Relaxed structures from a DFT study of a neutral S atom on Si's site in clean Si(001)-2×1

They can include metastable forms and reference structures, such as a clean host or a free molecule. Learned potentials proposed many of the starting structures, and made any amorphous part.

A slab (H32SSi223, net moment 2 μB), relaxed in r2SCAN+rVV10 with the first 64 atoms held:
256
Lattice="15.3748 0 0 0 15.3748 0 0 0 32.5" pbc="T T F"
H 1.133 1.922 6
H 2.711 1.922 6
H 4.977 1.922 6
H 6.554 1.922 6
H 8.82 1.922 6
H 10.398 1.922 6
H 12.664 1.922 6
H 14.242 1.922 6
H 1.133 5.766 6
H 2.711 5.766 6
H 4.977 5.766 6
H 6.554 5.766 6
H 8.82 5.766 6
H 10.398 5.766 6
H 12.664 5.766 6
H 14.242 5.766 6
H 1.133 9.609 6
H 2.711 9.609 6
H 4.977 9.609 6
H 6.554 9.609 6
H 8.82 9.609 6
H 10.398 9.609 6
H 12.664 9.609 6
H 14.242 9.609 6
H 1.133 13.453 6
H 2.711 13.453 6
H 4.977 13.453 6
H 6.554 13.453 6
H 8.82 13.453 6
H 10.398 13.453 6
H 12.664 13.453 6
H 14.242 13.453 6
Si 0 1.922 6.968
Si 3.844 1.922 6.968
Si 7.687 1.922 6.968
Si 11.531 1.922 6.968
Si 0 5.766 6.968
Si 3.844 5.766 6.968
Si 7.687 5.766 6.968
Si 11.531 5.766 6.968
Si 0 9.609 6.968
Si 3.844 9.609 6.968
Si 7.687 9.609 6.968
Si 11.531 9.609 6.968
Si 0 13.453 6.968
Si 3.844 13.453 6.968
Si 7.687 13.453 6.968
Si 11.531 13.453 6.968
Si 0 0 8.327
Si 3.844 0 8.327
Si 7.687 0 8.327
Si 11.531 0 8.327
Si 0 3.844 8.327
Si 3.844 3.844 8.327
Si 7.687 3.844 8.327
Si 11.531 3.844 8.327
Si 0 7.687 8.327
Si 3.844 7.687 8.327
Si 7.687 7.687 8.327
Si 11.531 7.687 8.327
Si 0 11.531 8.327
Si 3.844 11.531 8.327
Si 7.687 11.531 8.327
Si 11.531 11.531 8.327
Si 1.921 0 9.68
Si 5.766 0 9.688
Si 9.61 0 9.68
Si 13.453 0 9.688
Si 1.921 3.843 9.681
Si 5.765 3.843 9.688
Si 9.609 3.843 9.681
Si 13.453 3.844 9.688
Si 1.922 7.688 9.681
Si 5.766 7.687 9.688
Si 9.61 7.687 9.68
Si 13.453 7.687 9.688
Si 1.921 11.532 9.681
Si 5.765 11.531 9.688
Si 9.609 11.531 9.681
Si 13.453 11.531 9.688
Si 1.921 1.921 11.036
Si 5.766 1.921 11.049
Si 9.61 1.921 11.036
Si 13.453 1.922 11.049
Si 1.921 5.765 11.035
Si 5.766 5.765 11.049
Si 9.61 5.765 11.035
Si 13.453 5.765 11.05
Si 1.92 9.61 11.036
Si 5.766 9.61 11.049
Si 9.61 9.609 11.035
Si 13.453 9.609 11.049
Si 1.919 13.453 11.037
Si 5.766 13.453 11.05
Si 9.611 13.453 11.036
Si 13.454 13.454 11.049
Si 0.008 1.921 12.402
Si 3.835 1.921 12.4
Si 7.697 1.92 12.401
Si 11.524 1.921 12.402
Si 0.008 5.765 12.403
Si 3.834 5.765 12.4
Si 7.696 5.765 12.4
Si 11.524 5.765 12.402
Si 0.007 9.609 12.403
Si 3.835 9.611 12.4
Si 7.696 9.61 12.4
Si 11.524 9.61 12.401
Si 0.006 13.454 12.405
Si 3.834 13.454 12.4
Si 7.697 13.454 12.401
Si 11.525 13.453 12.402
Si 0.008 0.001 13.765
Si 3.827 0 13.76
Si 7.699 -0.001 13.762
Si 11.518 0 13.761
Si 0.015 3.843 13.761
Si 3.832 3.843 13.758
Si 7.706 3.842 13.757
Si 11.524 3.843 13.761
Si 0.007 7.688 13.762
Si 3.826 7.688 13.757
Si 7.698 7.688 13.759
Si 11.516 7.688 13.759
Si 0.011 11.53 13.763
Si 3.831 11.533 13.758
Si 7.706 11.532 13.759
Si 11.524 11.532 13.761
Si 1.919 0 15.148
Si 13.448 0.001 15.1
Si 1.925 3.842 15.145
Si 5.77 3.84 15.085
Si 9.615 3.841 15.145
Si 13.458 3.842 15.097
Si 1.918 7.689 15.146
Si 5.76 7.69 15.087
Si 9.607 7.689 15.144
Si 13.447 7.687 15.096
Si 1.923 11.533 15.145
Si 5.769 11.536 15.085
Si 9.616 11.534 15.145
Si 13.455 11.529 15.101
Si 5.761 15.372 15.092
Si 9.609 15.372 15.147
Si 5.769 1.921 16.437
Si 5.765 5.763 16.428
Si 13.452 5.766 16.443
Si 5.762 9.615 16.431
Si 5.768 13.451 16.442
Si 13.451 13.453 16.448
Si 1.922 1.923 16.52
Si 9.618 1.919 16.515
Si 13.453 1.924 16.451
Si 1.918 5.765 16.513
Si 9.614 5.765 16.512
Si 1.915 9.612 16.514
Si 9.613 9.612 16.513
Si 13.447 9.604 16.451
Si 1.921 13.453 16.518
Si 9.614 13.452 16.52
Si 3.888 1.919 17.836
Si 7.654 1.911 17.829
Si 15.339 1.922 17.846
Si 3.885 5.764 17.826
Si 7.647 5.763 17.822
Si 11.57 5.764 17.841
Si 15.336 5.766 17.84
Si 3.88 9.623 17.827
Si 7.646 9.624 17.82
Si 15.333 9.608 17.843
Si 3.884 13.453 17.836
Si 7.651 13.45 17.838
Si 11.571 13.452 17.849
Si 15.335 13.454 17.841
Si 11.571 1.919 17.851
Si 11.563 9.607 17.851
Si 15.339 -0.001 19.205
Si 3.879 3.848 19.191
Si 7.624 3.838 19.176
Si 11.572 3.847 19.207
Si 15.296 3.848 19.202
Si 3.909 7.693 19.17
Si 7.649 7.695 19.159
Si 11.601 7.677 19.21
Si 15.331 7.684 19.203
Si 3.879 11.535 19.202
Si 7.614 11.531 19.2
Si 11.562 11.53 19.21
Si 15.287 11.532 19.198
Si 3.931 15.373 19.195
Si 7.661 15.37 19.197
Si 11.609 15.373 19.212
Si 1.957 0 20.432
Si 1.901 3.848 20.438
Si 9.579 3.813 20.444
Si 1.952 7.694 20.428
Si 9.603 7.703 20.431
Si 1.888 11.536 20.433
Si 9.58 11.52 20.454
Si 9.634 15.366 20.453
Si 5.761 3.806 20.646
Si 5.791 7.738 20.622
Si 13.483 -0.001 20.684
Si 13.43 3.843 20.681
Si 13.474 7.685 20.682
Si 5.743 11.537 20.672
Si 13.424 11.526 20.679
Si 5.802 15.371 20.667
Si 9.691 5.759 21.71
Si 1.935 1.922 21.766
Si 9.634 1.904 21.79
Si 1.958 5.776 21.763
Si 1.919 9.613 21.764
Si 9.587 9.602 21.785
Si 9.604 13.444 21.781
Si 1.925 13.456 21.77
Si 5.729 5.786 21.945
Si 5.788 1.907 22.081
Si 13.453 1.923 22.086
Si 13.438 5.763 22.083
Si 5.764 9.618 22.077
Si 13.435 9.604 22.083
Si 13.448 13.448 22.083
Si 5.777 13.456 22.082
S 7.846 5.797 23.078
Si 3.75 1.808 23.306
Si 11.419 1.846 23.315
Si 0.123 2.029 23.309
Si 7.819 2.057 23.312
Si 0.128 5.663 23.307
Si 11.387 5.837 23.336
Si 3.779 5.884 23.338
Si 3.73 9.506 23.305
Si 11.396 9.462 23.313
Si 0.105 9.712 23.311
Si 7.798 9.66 23.302
Si 0.111 13.345 23.315
Si 7.805 13.358 23.332
Si 11.415 13.539 23.319
Si 3.739 13.563 23.312
Si 2.885 3.841 24.041
Si 1.008 7.689 24.046
Si 10.533 11.501 24.028
Si 1.002 15.372 24.047
Si 8.703 0.028 24.051
Si 2.856 11.536 24.051
Si 10.632 3.835 24.261
Si 8.529 7.673 24.386
Si 10.915 0.004 24.737
Si 8.29 3.954 24.746
Si 8.322 11.499 24.73
Si 3.224 0.001 24.771
Si 0.665 3.848 24.757
Si 10.881 7.646 24.793
Si 3.232 7.704 24.783
Si 0.634 11.527 24.765

A slab (H32SSi223), relaxed in r2SCAN+rVV10 with the first 64 atoms held:
256
Lattice="15.3748 0 0 0 15.3748 0 0 0 32.5" pbc="T T F"
H 1.133 1.922 6
H 2.711 1.922 6
H 4.977 1.922 6
H 6.554 1.922 6
H 8.82 1.922 6
H 10.398 1.922 6
H 12.664 1.922 6
H 14.242 1.922 6
H 1.133 5.766 6
H 2.711 5.766 6
H 4.977 5.766 6
H 6.554 5.766 6
H 8.82 5.766 6
H 10.398 5.766 6
H 12.664 5.766 6
H 14.242 5.766 6
H 1.133 9.609 6
H 2.711 9.609 6
H 4.977 9.609 6
H 6.554 9.609 6
H 8.82 9.609 6
H 10.398 9.609 6
H 12.664 9.609 6
H 14.242 9.609 6
H 1.133 13.453 6
H 2.711 13.453 6
H 4.977 13.453 6
H 6.554 13.453 6
H 8.82 13.453 6
H 10.398 13.453 6
H 12.664 13.453 6
H 14.242 13.453 6
Si 0 1.922 6.968
Si 3.844 1.922 6.968
Si 7.687 1.922 6.968
Si 11.531 1.922 6.968
Si 0 5.766 6.968
Si 3.844 5.766 6.968
Si 7.687 5.766 6.968
Si 11.531 5.766 6.968
Si 0 9.609 6.968
Si 3.844 9.609 6.968
Si 7.687 9.609 6.968
Si 11.531 9.609 6.968
Si 0 13.453 6.968
Si 3.844 13.453 6.968
Si 7.687 13.453 6.968
Si 11.531 13.453 6.968
Si 0 0 8.327
Si 3.844 0 8.327
Si 7.687 0 8.327
Si 11.531 0 8.327
Si 0 3.844 8.327
Si 3.844 3.844 8.327
Si 7.687 3.844 8.327
Si 11.531 3.844 8.327
Si 0 7.687 8.327
Si 3.844 7.687 8.327
Si 7.687 7.687 8.327
Si 11.531 7.687 8.327
Si 0 11.531 8.327
Si 3.844 11.531 8.327
Si 7.687 11.531 8.327
Si 11.531 11.531 8.327
Si 1.922 0 9.684
Si 5.765 0 9.688
Si 9.609 0 9.68
Si 13.454 0 9.688
Si 1.922 3.843 9.682
Si 5.765 3.843 9.688
Si 9.609 3.843 9.68
Si 13.453 3.843 9.688
Si 1.922 7.687 9.679
Si 5.766 7.687 9.686
Si 9.609 7.687 9.679
Si 13.453 7.687 9.686
Si 1.922 11.531 9.682
Si 5.765 11.532 9.688
Si 9.609 11.532 9.68
Si 13.453 11.532 9.688
Si 1.922 1.923 11.041
Si 5.764 1.921 11.05
Si 9.609 1.922 11.036
Si 13.455 1.921 11.05
Si 1.922 5.767 11.036
Si 5.765 5.766 11.048
Si 9.609 5.766 11.033
Si 13.453 5.767 11.048
Si 1.922 9.607 11.036
Si 5.765 9.608 11.048
Si 9.609 9.609 11.033
Si 13.454 9.608 11.048
Si 1.922 13.452 11.041
Si 5.764 13.454 11.05
Si 9.609 13.453 11.036
Si 13.455 13.454 11.05
Si 0.007 1.924 12.407
Si 3.837 1.924 12.407
Si 7.694 1.92 12.4
Si 11.524 1.921 12.4
Si 0.007 5.768 12.4
Si 3.836 5.769 12.4
Si 7.696 5.767 12.397
Si 11.523 5.767 12.398
Si 0.008 9.606 12.4
Si 3.836 9.606 12.401
Si 7.695 9.608 12.397
Si 11.523 9.609 12.398
Si 0.007 13.451 12.407
Si 3.837 13.452 12.407
Si 7.694 13.455 12.4
Si 11.524 13.455 12.4
Si 0.01 0 13.766
Si 3.83 0 13.767
Si 7.697 0 13.763
Si 11.517 0 13.762
Si 7.701 3.844 13.753
Si 11.524 3.845 13.755
Si 0.012 3.851 13.762
Si 3.834 3.852 13.762
Si 0.008 7.687 13.764
Si 3.83 7.688 13.764
Si 7.697 7.687 13.758
Si 11.516 7.688 13.757
Si 0.012 11.523 13.762
Si 3.834 11.524 13.762
Si 7.701 11.53 13.753
Si 11.524 11.531 13.754
Si 5.766 0 15.101
Si 9.606 0 15.148
Si 13.448 0 15.097
Si 9.612 3.838 15.131
Si 1.924 3.85 15.145
Si 5.772 3.854 15.092
Si 13.452 3.854 15.096
Si 1.919 7.687 15.148
Si 5.767 7.687 15.098
Si 9.606 7.687 15.141
Si 13.445 7.687 15.096
Si 1.924 11.525 15.145
Si 5.773 11.521 15.092
Si 9.612 11.537 15.131
Si 13.452 11.521 15.096
Si 1.92 0 15.152
Si 5.763 1.935 16.437
Si 13.457 1.931 16.437
Si 5.763 13.44 16.437
Si 13.457 13.444 16.436
Si 1.92 1.931 16.514
Si 9.611 1.927 16.512
Si 1.919 5.769 16.52
Si 5.773 5.771 16.453
Si 9.61 5.756 16.5
Si 13.445 5.775 16.454
Si 1.919 9.606 16.52
Si 5.773 9.603 16.453
Si 9.61 9.619 16.499
Si 13.445 9.6 16.454
Si 1.92 13.444 16.514
Si 9.611 13.447 16.512
Si 3.881 1.933 17.833
Si 7.646 1.942 17.828
Si 11.575 1.935 17.829
Si 15.337 1.93 17.837
Si 3.885 5.765 17.838
Si 7.67 5.761 17.844
Si 11.547 5.763 17.846
Si 15.331 5.767 17.842
Si 3.884 9.609 17.838
Si 7.671 9.614 17.844
Si 11.547 9.612 17.845
Si 15.332 9.607 17.841
Si 3.881 13.442 17.833
Si 7.646 13.434 17.828
Si 11.575 13.439 17.829
Si 15.336 13.445 17.836
Si 7.621 0 19.147
Si 3.899 0 19.17
Si 11.627 0 19.16
Si 15.344 0 19.179
Si 11.578 3.85 19.212
Si 15.299 3.85 19.204
Si 3.878 3.85 19.204
Si 7.617 3.854 19.22
Si 3.937 7.687 19.19
Si 7.749 7.687 19.193
Si 11.496 7.687 19.203
Si 15.304 7.688 19.198
Si 3.879 11.524 19.204
Si 7.617 11.522 19.22
Si 11.579 11.525 19.211
Si 15.298 11.526 19.204
Si 9.619 0.001 20.329
Si 1.941 0.001 20.433
Si 1.897 3.847 20.449
Si 9.598 3.773 20.447
Si 1.94 7.688 20.434
S 9.618 7.686 20.377
Si 1.897 11.529 20.448
Si 9.598 11.604 20.446
Si 5.769 0 20.623
Si 13.49 0 20.645
Si 5.743 3.849 20.68
Si 13.431 3.847 20.686
Si 5.844 7.687 20.66
Si 13.411 7.687 20.677
Si 5.744 11.525 20.68
Si 13.431 11.529 20.686
Si 9.64 1.834 21.693
Si 9.64 13.544 21.695
Si 1.919 1.918 21.768
Si 1.92 5.774 21.768
Si 1.918 9.602 21.767
Si 1.919 13.458 21.767
Si 5.727 1.903 22.038
Si 5.726 13.471 22.038
Si 13.465 1.906 22.057
Si 5.734 5.78 22.073
Si 13.454 5.776 22.086
Si 5.734 9.594 22.073
Si 13.454 9.599 22.086
Si 13.465 13.469 22.057
Si 9.636 5.171 22.284
Si 9.636 10.207 22.283
Si 11.409 1.78 23.235
Si 7.795 1.909 23.19
Si 7.795 13.466 23.189
Si 11.41 13.596 23.236
Si 3.72 1.807 23.311
Si 0.112 2.018 23.305
Si 0.118 5.672 23.307
Si 3.712 5.888 23.315
Si 3.71 9.487 23.315
Si 0.117 9.704 23.307
Si 0.113 13.357 23.304
Si 3.72 13.567 23.311
Si 7.698 5.873 23.408
Si 11.509 5.975 23.443
Si 11.509 9.402 23.442
Si 7.699 9.5 23.405
Si 0.99 0 24.049
Si 2.863 3.845 24.03
Si 2.86 11.53 24.029
Si 8.772 0 24.078
Si 10.813 3.867 24.136
Si 0.994 7.687 24.054
Si 10.814 11.509 24.137
Si 8.53 3.872 24.231
Si 8.531 11.502 24.23
Si 8.622 7.688 24.495
Si 0.643 3.843 24.742
Si 0.641 11.531 24.742
Si 3.213 0.001 24.78
Si 10.994 0.001 24.786
Si 3.214 7.688 24.797
Si 10.969 7.689 24.974

A slab (H32SSi223, net moment 2 μB), relaxed in r2SCAN+rVV10 with the first 64 atoms held:
256
Lattice="15.3748 0 0 0 15.3748 0 0 0 32.5" pbc="T T F"
H 1.133 1.922 6
H 2.711 1.922 6
H 4.977 1.922 6
H 6.554 1.922 6
H 8.82 1.922 6
H 10.398 1.922 6
H 12.664 1.922 6
H 14.242 1.922 6
H 1.133 5.766 6
H 2.711 5.766 6
H 4.977 5.766 6
H 6.554 5.766 6
H 8.82 5.766 6
H 10.398 5.766 6
H 12.664 5.766 6
H 14.242 5.766 6
H 1.133 9.609 6
H 2.711 9.609 6
H 4.977 9.609 6
H 6.554 9.609 6
H 8.82 9.609 6
H 10.398 9.609 6
H 12.664 9.609 6
H 14.242 9.609 6
H 1.133 13.453 6
H 2.711 13.453 6
H 4.977 13.453 6
H 6.554 13.453 6
H 8.82 13.453 6
H 10.398 13.453 6
H 12.664 13.453 6
H 14.242 13.453 6
Si 0 1.922 6.968
Si 3.844 1.922 6.968
Si 7.687 1.922 6.968
Si 11.531 1.922 6.968
Si 0 5.766 6.968
Si 3.844 5.766 6.968
Si 7.687 5.766 6.968
Si 11.531 5.766 6.968
Si 0 9.609 6.968
Si 3.844 9.609 6.968
Si 7.687 9.609 6.968
Si 11.531 9.609 6.968
Si 0 13.453 6.968
Si 3.844 13.453 6.968
Si 7.687 13.453 6.968
Si 11.531 13.453 6.968
Si 0 0 8.327
Si 3.844 0 8.327
Si 7.687 0 8.327
Si 11.531 0 8.327
Si 0 3.844 8.327
Si 3.844 3.844 8.327
Si 7.687 3.844 8.327
Si 11.531 3.844 8.327
Si 0 7.687 8.327
Si 3.844 7.687 8.327
Si 7.687 7.687 8.327
Si 11.531 7.687 8.327
Si 0 11.531 8.327
Si 3.844 11.531 8.327
Si 7.687 11.531 8.327
Si 11.531 11.531 8.327
Si 1.924 0.003 9.684
Si 5.765 0 9.689
Si 9.608 0 9.681
Si 1.922 3.844 9.682
Si 5.765 3.843 9.688
Si 9.608 3.843 9.68
Si 13.453 3.843 9.686
Si 1.923 7.687 9.682
Si 5.765 7.688 9.688
Si 9.609 7.688 9.68
Si 13.453 7.688 9.686
Si 1.923 11.528 9.685
Si 5.764 11.531 9.689
Si 9.607 11.531 9.681
Si 13.454 11.536 9.683
Si 13.454 15.37 9.684
Si 1.928 1.927 11.045
Si 9.609 1.922 11.036
Si 13.46 1.916 11.039
Si 1.92 5.765 11.039
Si 5.763 5.765 11.049
Si 9.609 5.765 11.033
Si 13.452 5.765 11.046
Si 1.928 9.603 11.045
Si 9.609 9.609 11.035
Si 13.461 9.616 11.038
Si 1.917 13.453 11.036
Si 9.604 13.453 11.036
Si 5.764 1.923 11.051
Si 5.764 9.608 11.051
Si 5.76 13.453 11.051
Si 13.447 13.453 11.051
Si 0.007 1.92 12.4
Si 3.844 1.93 12.417
Si 7.692 1.921 12.403
Si 11.532 1.911 12.385
Si 0.005 5.765 12.402
Si 3.837 5.765 12.405
Si 7.694 5.765 12.397
Si 11.522 5.765 12.397
Si 0.008 9.61 12.4
Si 3.844 9.601 12.417
Si 7.692 9.61 12.402
Si 11.533 9.622 12.383
Si 0.002 13.453 12.402
Si 3.829 13.453 12.402
Si 7.689 13.453 12.402
Si 11.515 13.453 12.404
Si 11.536 3.832 13.738
Si 11.532 7.701 13.733
Si -0.001 0 13.761
Si 3.816 0 13.763
Si 7.687 0 13.763
Si 11.506 0.002 13.76
Si 0.013 3.842 13.758
Si 7.707 3.847 13.759
Si 3.841 3.86 13.784
Si 0.007 7.688 13.758
Si 3.835 7.67 13.783
Si 7.7 7.683 13.758
Si 0.005 11.531 13.76
Si 3.823 11.531 13.763
Si 7.695 11.531 13.761
Si 11.514 11.531 13.761
Si 1.905 -0.001 15.148
Si 9.593 0.001 15.148
Si 13.437 -0.001 15.094
Si 5.794 3.841 15.122
Si 9.63 3.819 15.114
Si 13.455 3.84 15.092
Si 5.785 7.686 15.123
Si 9.625 7.717 15.108
Si 13.445 7.69 15.091
Si 1.912 11.532 15.147
Si 5.758 11.536 15.09
Si 9.601 11.532 15.147
Si 13.446 11.532 15.094
Si 5.749 15.37 15.092
Si 1.918 3.841 15.151
Si 1.911 7.689 15.151
Si 9.832 5.771 16.348
Si 5.737 1.912 16.449
Si 13.439 1.92 16.441
Si 13.468 5.765 16.433
Si 5.735 9.618 16.445
Si 13.438 9.609 16.441
Si 5.745 13.452 16.445
Si 13.437 13.453 16.442
Si 1.9 1.92 16.519
Si 9.601 1.926 16.518
Si 1.902 5.765 16.513
Si 5.682 5.762 16.486
Si 1.899 9.611 16.518
Si 9.602 9.606 16.514
Si 1.902 13.453 16.518
Si 9.594 13.454 16.519
Si 3.853 1.918 17.845
Si 7.627 1.941 17.823
Si 11.556 1.919 17.841
Si 15.315 1.92 17.843
Si 11.606 5.765 17.844
Si 15.331 5.766 17.844
Si 3.853 9.613 17.843
Si 7.625 9.584 17.816
Si 11.556 9.611 17.84
Si 15.315 9.61 17.842
Si 3.86 13.451 17.84
Si 7.628 13.45 17.835
Si 11.554 13.453 17.839
Si 15.316 13.454 17.84
Si 3.823 5.764 17.882
S 7.463 5.758 17.953
Si 7.63 0.009 19.204
Si 15.316 -0.001 19.202
Si 3.826 3.831 19.215
Si 11.546 3.844 19.192
Si 15.264 3.844 19.198
Si 3.871 7.699 19.211
Si 11.588 7.687 19.194
Si 15.308 7.688 19.2
Si 3.849 11.533 19.202
Si 7.585 11.513 19.2
Si 11.544 11.532 19.198
Si 15.271 11.532 19.198
Si 3.895 15.371 19.201
Si 11.588 15.373 19.2
Si 7.538 3.818 19.267
Si 7.579 7.701 19.252
Si 1.922 -0.001 20.445
Si 9.559 3.88 20.429
Si 9.603 7.643 20.421
Si 1.866 11.531 20.443
Si 9.558 11.529 20.434
Si 9.611 15.372 20.438
Si 1.847 3.84 20.459
Si 1.903 7.691 20.457
Si 5.764 -0.001 20.671
Si 13.457 -0.001 20.674
Si 5.661 3.848 20.71
Si 13.396 3.846 20.675
Si 5.719 7.676 20.702
Si 13.451 7.686 20.677
Si 5.709 11.526 20.67
Si 13.401 11.531 20.671
Si 9.548 1.929 21.745
Si 9.546 9.594 21.737
Si 1.885 1.915 21.783
Si 1.885 5.766 21.783
Si 9.569 5.764 21.802
Si 1.883 9.614 21.781
Si 9.577 13.449 21.77
Si 1.895 13.452 21.773
Si 5.727 1.91 22.085
Si 13.421 1.923 22.071
Si 5.72 5.765 22.111
Si 13.419 5.765 22.078
Si 5.727 9.614 22.083
Si 13.417 9.611 22.071
Si 5.738 13.45 22.07
Si 13.425 13.451 22.073
Si 3.694 1.815 23.322
Si 11.373 1.836 23.276
Si 0.072 2.024 23.32
Si 7.764 2.025 23.304
Si 0.073 5.662 23.319
Si 7.757 5.658 23.332
Si 3.683 5.871 23.334
Si 11.391 5.872 23.321
Si 3.693 9.503 23.319
Si 11.364 9.496 23.268
Si 0.07 9.718 23.318
Si 7.765 9.695 23.301
Si 0.083 13.349 23.308
Si 7.767 13.345 23.304
Si 3.705 13.558 23.309
Si 11.391 13.554 23.302
Si 0.958 -0.001 24.049
Si 10.5 3.851 24.037
Si 2.825 11.534 24.047
Si 10.503 11.529 24.015
Si 8.636 15.372 24.03
Si 2.815 3.839 24.062
Si 0.946 7.691 24.056
Si 8.643 7.679 24.054
Si 10.858 0.016 24.719
Si 8.291 11.519 24.737
Si 0.592 3.842 24.769
Si 8.282 3.832 24.767
Si 3.168 7.693 24.779
Si 10.869 7.7 24.755
Si 0.604 11.536 24.765
Si 3.181 15.369 24.769
